Computed values

Calculations on F4Hf (C2/c) with G₀W₀@r²SCAN, before the exciton yield a computed band gap by G0W0, before the exciton of 9.65 eV.

Calculations on Hf3ZrO8 (P-1) with G₀W₀@r²SCAN, before the exciton yield a computed band gap by G0W0, before the exciton of 5.98 eV.

Calculations on LiAlTe2 (I-42d) with G₀W₀@r²SCAN, before the exciton yield a computed band gap by G0W0, before the exciton of 3.74 eV.

With G₀W₀@r²SCAN, before the exciton, we obtain for defect chalcopyrite Ga2Te4Zn a computed band gap by G0W0, before the exciton of 2.08 eV.

With G₀W₀@r²SCAN, before the exciton, we obtain for AsErOZn (P4/nmm) (remark: 4f levels left out) a computed band gap by G0W0, before the exciton of 2.08 eV.

Calculations on orthorhombic-II HfO2 with G₀W₀@r²SCAN, before the exciton yield a computed band gap by G0W0, before the exciton of 5.36 eV.

Calculations on zircon (O4SiZr) with G₀W₀@r²SCAN, before the exciton yield a computed band gap by G0W0, before the exciton of 7.30 eV.

With G₀W₀@r²SCAN, before the exciton, we obtain for FeSi-type RuSi a computed band gap by G0W0, before the exciton of 0.44 eV.

With G₀W₀@r²SCAN, before the exciton, we obtain for Ca2MoO5 (C2) a computed band gap by G0W0, before the exciton of 5.24 eV.

With G₀W₀@r²SCAN, before the exciton, we obtain for CaO6SiTe (P312) a computed band gap by G0W0, before the exciton of 6.60 eV.

With G₀W₀@r²SCAN, before the exciton, we obtain for ordered Sn0.5Ge0.5O2 (P2_1/c) a computed band gap by G0W0, before the exciton of 3.59 eV.

Calculations on O8SrTe3 (P4_2/m) with G₀W₀@r²SCAN, before the exciton yield a computed band gap by G0W0, before the exciton of 4.35 eV.

Calculations on karrooite (MgTi2O5) (Cmcm) with G₀W₀@r²SCAN, before the exciton yield a computed band gap by G0W0, before the exciton of 4.92 eV.